## cubic Co (Im3̄m, cubic)
Meep, on r2SCAN results
wire-grid extinction ratio at 365 nm: 33.8 dB
wire-grid transmittance at 365 nm: 69 %

## cubic Pb₃Sc (Pm3̄m, cubic)
Meep, on r2SCAN results
wire-grid extinction ratio at 365 nm: 29.6 dB
wire-grid transmittance at 365 nm: 72 %

## triclinic Mn₃NiNd₄O₁₂ (P1̄, triclinic)
Meep, on r2SCAN+U with the gap of HSE06 results
wire-grid extinction ratio at 365 nm: 4.2 dB
wire-grid transmittance at 365 nm: 84 %

## Cu4O3 (I41/amd)
Meep, on r2SCAN+U with the gap of HSE06 results
wire-grid extinction ratio at 365 nm: 10.7 dB
wire-grid transmittance at 365 nm: 77 %

## tetragonal PrSbTe (P4/nmm, tetragonal), gap: HSE06, wavelength: 365, period: 100, width: 30, height: 150
Meep, on PBEsol results
wire-grid extinction ratio at 365 nm: 33.8 dB
wire-grid transmittance at 365 nm: 64 %

## trigonal PtTe₂ (P3̄m1, trigonal)
Meep, on r2SCAN+D4 results
wire-grid extinction ratio at 365 nm: 21.4 dB
wire-grid transmittance at 365 nm: 66 %

## hexagonal Sn₂Hf₆As (P6̄2m, hexagonal)
Meep, on r2SCAN results
wire-grid extinction ratio at 365 nm: 28.3 dB
wire-grid transmittance at 365 nm: 65 %

## orthorhombic Th₄BS₃ (Cmmm, orthorhombic)
Meep, on r2SCAN results
wire-grid extinction ratio at 365 nm: 14.0 dB
wire-grid transmittance at 365 nm: 65 %

## tetragonal In₃CuMg₄ (P4/mmm, tetragonal)
Meep, on r2SCAN results
wire-grid extinction ratio at 365 nm: 25.7 dB
wire-grid transmittance at 365 nm: 81 %

## tetragonal AuPd₂Hf₂ (I4/mmm, tetragonal)
Meep, on r2SCAN results
wire-grid extinction ratio at 365 nm: 29.3 dB
wire-grid transmittance at 365 nm: 65 %

## orthorhombic CrNi₂Se₄ (Imma, orthorhombic)
Meep, on r2SCAN results
wire-grid extinction ratio at 365 nm: 19.9 dB
wire-grid transmittance at 365 nm: 65 %

## monoclinic MnO₅Se (C2/c, monoclinic)
Meep, on r2SCAN with the gap of HSE06 results
wire-grid extinction ratio at 365 nm: 6.3 dB
wire-grid transmittance at 365 nm: 86 %